Calculated properties

At the r2SCAN+rVV10 level, cubic NdCd (110)/tetragonal CdZnTe2 (100) [zincblende (110)] shows a minimum interfacial distance of 2.83 Å and an interfacial dipole energy of -0.69 eV.

According to r2SCAN+rVV10, hexagonal V2AlC (0001)/rhombohedral GeTe (11-20) has a minimum interfacial distance of 2.40 Å and an interfacial dipole energy of 0.50 eV.

According to r2SCAN+rVV10, cubic NdCd (111)/cubic HfO2 (111) has a minimum interfacial distance of 2.32 Å and an interfacial dipole energy of 0.60 eV.

At the r2SCAN+rVV10 level, cubic VH2 (111)/trigonal HfS2 (0001) shows a minimum interfacial distance of 2.35 Å and an interfacial dipole energy of -0.70 eV.

According to r2SCAN+rVV10, tetragonal Mo2N (001)/orthorhombic SiSe2 (010) has a minimum interfacial distance of 2.56 Å and an interfacial dipole energy of -1.24 eV.

According to r2SCAN+rVV10, tetragonal RuO2 (110)/orthorhombic Zn2SnO4 (001) [spinel (100)] has a minimum interfacial distance of 1.93 Å.

At the r2SCAN+rVV10 level, orthorhombic TiSi (110)/tetragonal CaHCl (001) shows a minimum interfacial distance of 2.55 Å and an interfacial dipole energy of 0.46 eV.

At the r2SCAN+rVV10 level, orthorhombic Cu3Sn (100)/hexagonal WSe2 (0001) shows a minimum interfacial distance of 2.72 Å and an interfacial dipole energy of 0.49 eV.

According to r2SCAN+rVV10, I4/mmm MoSi2(001) on P-62m TaN(11-20) has a minimum interfacial distance of 1.75 Å.

According to r2SCAN+rVV10, Fm-3m TiC(100) on P21/c La2SiO5(010) has a minimum interfacial distance of 1.96 Å and an interfacial dipole energy of 1.37 eV.

At the r2SCAN+rVV10 level, orthorhombic Pt2Ge3 (100)/hexagonal MoTe2 (0001) shows a minimum interfacial distance of 2.75 Å and an interfacial dipole energy of 0.14 eV.

At the r2SCAN+rVV10 level, rhombohedral PtCoO2 (0001)/hexagonal CaIn2P2 (0001) shows a minimum interfacial distance of 2.37 Å and an interfacial dipole energy of 1.25 eV.

According to r2SCAN+rVV10, Cmcm Zr3AlN(021) on Fm-3m NdN(100) has a minimum interfacial distance of 1.95 Å and an interfacial dipole energy of 1.44 eV.

At the r2SCAN+rVV10 level, P21/c MoO2(010) on Pnma LaGaO3(110) shows a minimum interfacial distance of 1.91 Å and an interfacial dipole energy of 2.43 eV.

According to r2SCAN+rVV10, cubic V (110)/tetragonal Pr2O2Te (103) has a minimum interfacial distance of 1.88 Å and an interfacial dipole energy of 2.55 eV.

At the r2SCAN+rVV10 level, Fm-3m Ca(111) on P-3m1 Tm2O2S(0001) shows a minimum interfacial distance of 2.30 Å and an interfacial dipole energy of 1.05 eV.